Calculated properties

* Nb5Ga (space group No. 10), -1.5% uniaxial strain along [100]: r²SCAN volume per atom 17.4 A^3/atom
* HfZrB2 (space group No. 123): PBEsol volume per atom 14.1 A^3/atom
* Zr3Rh2PdAl3 (space group No. 189): PBEsol volume per atom 17.0 A^3/atom
* CaAl2PtPb (space group No. 42): PBEsol volume per atom 21.5 A^3/atom
* GePTe3 (space group No. 148), -3% biaxial strain in the (0001) plane: LDA volume per atom 26.7 A^3/atom
* MgZnS2 (space group No. 122), at 3 GPa: r²SCAN volume per atom 20.3 A^3/atom
* MgLaPtGe2 (space group No. 119): LDA+U volume per atom 19.1 A^3/atom
* Ti2NbCu (space group No. 225): PBEsol volume per atom 15.2 A^3/atom
* CaPtAl3 (space group No. 107): HSE06 volume per atom 19.7 A^3/atom
* Ta3C2Si (space group No. 194): PET-MAD-S 1.6 (machine-learned potential) volume per atom 12.7 A^3/atom
* TiSi4C5 (space group No. 119): mBEEF volume per atom 10.8 A^3/atom
* Ga4Al2N3As3 (space group No. 115): PBEsol volume per atom 16.1 A^3/atom